DFT results

BEEF-vdW, on RPBE's structures predicts that the (301) facet of Cu₈Al (I4/mmm, No. 139) has an E_ads(S) from BEEF-vdW of -1.31 eV.
BEEF-vdW, on RPBE's structures gives the (102) facet of stannite Cu₂CdSnTe₄ (slab: large) (remark: relaxed again to a volume 9% larger than its try's) an E_ads(S) from BEEF-vdW of 0.14 eV.
BEEF-vdW, on RPBE's structures gives the (021) facet of β-TiCu₃ an E_ads(S) from BEEF-vdW of -2.41 eV.